DFT results

[rev-vdW-DF2] Ga in place of one N atom 4.8 Å below the N-terminated ε-TaN(10-11) surface: perpendicular height of gallium measured from the outermost atoms of the clean surface = -4.71 angstrom, deviation of the gallium atom from the regular lattice position = 0.18 angstrom, nearest Ga–Ta separation = 2.30 angstrom, Bader charge on Ga = -0.77 e, largest host-lattice atomic displacement u_max = 0.35 angstrom